Simulation summary

* LuTiO<sub>3</sub> in Pnma, no. 62: r2SCAN+U bulk elastic modulus 189 GPa
* Th<sub>2</sub>TiO<sub>6</sub> in Ccce, no. 68: HSE calculated bandgap 5.2 eV
* HfTa4C3 in R-3m: r²SCAN formation energy from the elements -0.8 eV per atom
* LiGa<sub>4</sub>GeO<sub>8</sub> in R3m, no. 160: r²SCAN average volume per atom 10 A^3/atom